DFT results

KGeVCl6 (P312, #149) / vdW-DF-C09 / largest local magnetic moment (spin contribution) 2.020 μB